Simulation summary

ordered CdBeSe0.5Te1.5 in #156 | SevenNet-l3i5 (machine-learned potential) | enthalpy of formation: -0.36 eV/atom
W3TiS6Te2 in #44 | HSE06+D3(BJ) | enthalpy of formation: -0.86 eV/atom
Ti3Ta7 in #12 | PET-MAD-S 1.6 (machine-learned potential) | enthalpy of formation: 0.04 eV/atom
L12 SnNi3 in Pm-3m | SevenNet-0 (machine-learned potential) | enthalpy of formation: -0.20 eV/atom [experiment: SnNi3 (MgCd3 type, P63/mmc): formation enthalpy = -0.267 eV/atom (298 K)]